According to optB86b-vdW, a bilayer of PtSSe (S-Pt-Se from the bottom) on PtSSe (Se-Pt-S from the bottom) in AcB BaC stacking (stacking listed bottom to top, anions in uppercase) (remark: not checked against measurements; sensitive to the choice of valence shells) has an energy relative to the AcB CbA stacking of 85.99 meV per unit cell and a van der Waals gap (distance between facing atomic planes) of 3.569 angstrom.